Simulation summary

Formula; Space group; Method; Calculated band gap [eV]
FeRu5Sn6; C2/m, #12; AM05; 0.00
Pb2Hg2S3Te; R3m, #160; HSE06 hybrid DFT; 0.90